DFT results

We ran r²SCAN on monoclinic La2GeS5 [#14] and found that its rms displacement at 298 K (La, a) is 0.093 Å, its rms displacement at 298 K (La, b) is 0.091 Å, its rms displacement at 298 K (La, c) is 0.096 Å, its rms displacement at 298 K (Ge, a) is 0.091 Å, its rms displacement at 298 K (Ge, b) is 0.086 Å and its rms displacement at 298 K (Ge, c) is 0.092 Å.